DFT results

H-covered Si(001)-2×1, calculated in a cell of four dimers, reaction H* + H* → H2(g) (recombinative desorption) at the two atoms of one dimer (Si-H and Si-H), 1.18 nm² cell; HSE06-D3(BJ)//r²SCAN+rVV10 (remark: r2SCAN+rVV10 missed its lab check on barriers); ΔE‡: 2.64 eV; reverse activation barrier measured from the adsorbed final state: 0.53 eV
α-cristobalite SiO2(101) surface with a single-silanol density of 4.9 nm⁻², reaction O-SiMe2(NMe2)* + H2O → O-SiMe(NMe2)(OH)* + CH4 (co-reactant's ligand exchange; following O-H* + SiMe2(NMe2)2 → O-SiMe2(NMe2)* + HNMe2; the grafted Si is bonded to one O of the surface), 1.63 nm² cell; r²SCAN+rVV10 (remark: this method missed its lab check on barriers; a higher saddle may lie on the way); ΔE‡ (from the adsorbed state): 2.34 eV; energy of the transition state above the separated reactants: 1.59 eV; reverse activation barrier measured from the adsorbed final state: 2.85 eV